Formula, Case, Functional, Remark, Defect formation energy in charge state 0 [eV]
an O vacancy near the interface of monoclinic ZrO2(001) on amorphous SiO2, "6.2 Å into the amorphous SiO2 from interface 2, at a site bonded to 2 Si, Fermi level at the VBM of monoclinic ZrO2, against O2 molecules", DFT-r2SCAN, one site in one model; not checked against measurements, 5.76